CdHgTe2 (I-42d) by DFT (PBEsol) => lowest optical phonon frequency at Γ (imaginary shown as negative) 24.36 cm^-1, c-axis κ_lat at 300 K 1.686 W m⁻¹ K⁻¹
Ba2SrCaO4 (P2/m) by hybrid DFT (HSE06) => calculated energy gap 3.78 eV
GaInPSb (I212121) by hybrid DFT (HSE06) => calculated energy gap 0.56 eV
LiBrF2 (R-3m) by PET-MAD-S 1.6 (machine-learned potential) (remark: without LO-TO splitting) => highest Γ-point phonon frequency 470 cm^-1
Ca4AlGa3O10 (Fmm2) by DFT (r2SCAN) => static dielectric constant ε_0 11.8
Bi2InTeSe3Cl (Cm) by DFT (r2SCAN) => formation energy per atom -0.58 eV per atom
Au5Sn (R32), +1.5% uniaxial strain along [0001] by HISS => calculated energy gap 0.00 eV [measured: unstrained Au5Sn (R32): band gap = 0 eV (a metal, no gap)]
Ir4Fe (R-3m) by PET-OMat-S (machine-learned potential) => incompressibility 252 GPa
Sc2SnSe5 (P-1) by r2SCAN+D3(BJ) => volume 25.6 A^3/atom
BiAlF6 (R-3) by SevenNet-l3i5 (machine-learned potential) => volume 15.4 A^3/atom
BeZn2Ge3As6 (C2) by SevenNet-0 (machine-learned potential) => lowest optical phonon frequency at Γ (imaginary shown as negative) 60.81 cm^-1
Ti3NbPd2 (P4/mmm) by hybrid DFT (HSE06) => volume 16.1 A^3/atom
Na6OTe2 (Fm-3m) by N12 => formation energy per atom -0.84 eV per atom
Ba2LaLuPd4P4 (C2/m) by DFT (r2SCAN) => mean density of states in a window of roughly ±0.4 eV centred on E_F 0.271 states/eV per atom, largest normal-mode wavenumber at the simulation cell's Brillouin-zone center 322.2 cm^-1, formation energy referenced to the P-3m1 phases of BaLaPd2P2 and BaLuPd2P2 14.90 meV per atom
Mg2Hg2SeTe3 (P-4m2) by DFT (r2SCAN) => hole effective mass (harmonic mean over directions) 0.259 m0
Zn3Ru (P63/mmc) by hybrid DFT (HSE06) => formation energy per atom -0.14 eV per atom